Computed values

compound  system  functional  remark  core-level Zr 3d5/2 binding-energy shift (relative to Zr bonded to 4 N in gaseous Zr(NMe2)4) [eV]
hydroxylated monoclinic ZrO2(-111), with 4.5 bridging OH per nm²  Zr atom (in C2H7NOZr; bonded to O and N, and to 3 O of the surface) of the adsorbed product of the step (O)2Zr(NMe2)2* + H2O → (O)2Zr(NMe2)(OH)* + HNMe2 (earlier: Zr(NMe2)4 binds at O-H and loses NMe2 as HNMe2, then the grafted group loses NMe2 as HNMe2 to another O-H), coverage 0.75 per nm²  PBEsol ΔSCF on r²SCAN+rVV10 geometries  not checked against measurements; the product may have lower forms; less sure for a transition metal in a compound  0.54